DFT results

Task: estimate the hybrid DFT (HSE06) result for Y3ScCu4 (P4/mmm).
Answer: volume 20 Å^3/atom